Crystal	Space group	System	Method	Initial modulus of elasticity [GPa]
Al2Cu	I4/mcm, No. 140	C16-type, [110] tensile loading, transverse and shear stresses relaxed	DFT-r2SCAN	171
InAs	F-43m, No. 216	tensile axis ∥ [210], all other σij = 0	DFT-r2SCAN	65
HfO2	Pca21	polar orthorhombic structure, axes b < c < a, in tension along [100], other stresses relaxed	DFT-r2SCAN	338